amorphous SiBCN with 8% H (modelled as Si28B24N54C8H10), reaction Si-C + H2O → Si-OH + H-C of one molecule with one Si-C bond, at one 2.01 Å bond picked as typical, with the attacked Si bonded to 2 N and 2 C, and the leaving C to 4 Si at angles of 91°, 115° and 117° to the bond, at the transition state
functional: r2SCAN+rVV10
remark: the glass is a bond-switching model
leaving-group distance d(Si–C_lg) at the attacked Si: 2.54 Å
distance of the molecule's oxygen atom from the attacked silicon atom: 1.73 Å
d(O_molecule–H_transferred): 0.97 Å
r(leaving C···transferred H): 1.74 Å

methyl-terminated OSG (SiCOH) with Me/Si ≈ 0.33 (Si$_{30}$C$_{10}$O$_{55}$H$_{30}$ cell), reaction Si-CH3 + H2O → Si-OH + CH4 of one molecule with one Si-CH3 bond, at one 1.83 Å bond picked as typical, with the attacked Si bonded to O at 1.61, O at 1.62, O at 1.64 and C at 1.83 Å, and the leaving C to 3 H and 1 Si at angles of 110°, 111° and 112° to the bond, with the molecule beside it, before it reacts
functional: r2SCAN+rVV10
remark: the glass is a bond-switching model
leaving-group distance d(Si–C_lg) at the attacked Si: 1.83 Å
distance of the molecule's oxygen atom from the attacked silicon atom: 3.59 Å
d(O_molecule–H_transferred): 0.97 Å
r(leaving C···transferred H): 3.04 Å

porous organosilicate glass (SiCOH) with a CH3:Si ratio of 2:3 (Si$_{27}$C$_{18}$O$_{45}$H$_{54}$ model), reaction Si-CH3 + NH3 → Si-NH2 + CH4 of one molecule with one Si-CH3 bond, molecule alongside one representative 1.84 Å linkage but not yet reacted, for attack on Si (linked to 3 O, 1 C) with C leaving (linked to 3 H, 1 Si, at 109°/111°/112° to the bond)
functional: r2SCAN+rVV10
remark: the glass is a bond-switching model
leaving-group distance d(Si–C_lg) at the attacked Si: 1.83 Å
distance of the molecule's nitrogen atom from the attacked silicon atom: 4.38 Å
d(N_molecule–H_transferred): 1.02 Å
r(leaving C···transferred H): 4.15 Å

hydrogenated amorphous silicon carbonitride (SiCN:H) with 39% H (modelled as Si36N22C28H54), reaction Si-C + HBr → Si-Br + H-C of one molecule with one Si-C bond, at one 1.92 Å bond picked for a low transition state, with the attacked Si bonded to 2 N and 2 C, and the leaving C to 1 H and 3 Si at angles of 93°, 102° and 146° to the bond, with the molecule beside it, before it reacts
functional: r2SCAN+rVV10
remark: the glass is a bond-switching model
leaving-group distance d(Si–C_lg) at the attacked Si: 1.92 Å
distance of the molecule's bromine atom from the attacked silicon atom: 5.46 Å
d(Br_molecule–H_transferred): 1.47 Å
r(leaving C···transferred H): 5.92 Å

OSG (SiCOH) with one methyl group per Si atom (modeled as Si$_{22}$C$_{22}$O$_{33}$H$_{66}$), reaction Si-CH3 + H2O → Si-OH + CH4 of one molecule with one Si-CH3 bond, molecule alongside one representative 1.84 Å linkage but not yet reacted, for attack on Si (linked to 3 O, 1 C) with C leaving (linked to 3 H, 1 Si, at 109°/112°/112° to the bond)
functional: r2SCAN+rVV10
remark: the glass is a bond-switching model
leaving-group distance d(Si–C_lg) at the attacked Si: 1.84 Å
distance of the molecule's oxygen atom from the attacked silicon atom: 3.15 Å
d(O_molecule–H_transferred): 0.97 Å
r(leaving C···transferred H): 3.25 Å

amorphous Si$_{40}$C$_{44}$H$_{60}$ (SiC:H, [H] = 42 at.%), reaction Si-C + H2O → Si-OH + H-C of one molecule with one Si-C bond, at one 1.9 Å bond picked for a low transition state, with the attacked Si bonded to 4 C, and the leaving C to 4 Si at angles of 86°, 121° and 122° to the bond, in the product
functional: r2SCAN+rVV10
remark: the glass is a bond-switching model
leaving-group distance d(Si–C_lg) at the attacked Si: 2.61 Å
distance of the molecule's oxygen atom from the attacked silicon atom: 1.74 Å
d(O_molecule–H_transferred): 1.59 Å
r(leaving C···transferred H): 1.08 Å

OSG network (SiCOH) of composition Si$_{32}$C$_{16}$O$_{48}$H$_{32}$ whose bridging units are 25% CH$_2$, reaction Si-C + H2O → Si-OH + H-C of one molecule with one Si-C bond, molecule alongside one representative 1.86 Å linkage but not yet reacted, for attack on Si (linked to 3 O, 1 C) with C leaving (linked to 2 H, 2 Si, at 106°/109°/117° to the bond)
functional: r2SCAN+rVV10
remark: the glass is a bond-switching model
leaving-group distance d(Si–C_lg) at the attacked Si: 1.85 Å
distance of the molecule's oxygen atom from the attacked silicon atom: 3.56 Å
d(O_molecule–H_transferred): 0.97 Å
r(leaving C···transferred H): 3.85 Å

amorphous silicon oxycarbide with 9% C and no H (modelled as Si42C10O64), reaction Si-C + HF → Si-F + H-C of one molecule with one Si-C bond, at one 1.89 Å bond picked as typical, with the attacked Si bonded to 2 O and 2 C, and the leaving C to 4 Si at angles of 82°, 112° and 120° to the bond, with the molecule beside it, before it reacts
functional: r2SCAN+rVV10
remark: the glass is a bond-switching model
leaving-group distance d(Si–C_lg) at the attacked Si: 1.89 Å
distance of the molecule's fluorine atom from the attacked silicon atom: 4.28 Å
d(F_molecule–H_transferred): 0.94 Å
r(leaving C···transferred H): 5.31 Å

a-SiOCN containing 11 at.% H (Si$_{40}$O$_{40}$N$_{18}$C$_{10}$H$_{14}$ cell), reaction Si-C + H2 → Si-H + H-C of one molecule with one Si-C bond, at one 1.83 Å bond picked as typical, with the attacked Si bonded to 1 O, 1 N and 2 C, and the leaving C to 4 Si at angles of 105°, 107° and 117° to the bond, with the molecule beside it, before it reacts
functional: r2SCAN+rVV10
remark: the glass is a bond-switching model
leaving-group distance d(Si–C_lg) at the attacked Si: 1.84 Å
Si···H separation of the attacked centre and the guest molecule's attacking atom: 4.35 Å
H···H distance (attacking atom of the molecule to transferred atom): 0.75 Å
r(leaving C···transferred H): 5.52 Å